{"formula": "NbWS2Se2", "case": "sheet, +1.6% biaxial strain in its plane", "xc": "LDA+SOC", "electronic density of states near the Fermi level (within about 0.2 eV) [states/eV per atom]": 0.475}
{"formula": "Sn4C3Ge", "sg": "P3m1", "case": "at 4 GPa", "xc": "rev-vdW-DF2", "electronic density of states near the Fermi level (within about 0.2 eV) [states/eV per atom]": 0.235}